PICl6 in P-421m, #113, at 2 GPa by HSE06+D3 => reflectance at 589 nm 10.37 %, refractive index at 589 nm 1.950, extinction coefficient at 589 nm 0.000, refractive index at 193 nm 1.463, extinction coefficient at 193 nm 0.370